Simulation summary

compound & symmetry & theory & formation energy [eV atom⁻¹] \\
\hline
LaNiPt₄ & P6̄m2 & DFT-r2SCAN & -0.75 \\
Cs₂TiSe₃ & Cmcm & HSEsol & -1.44 \\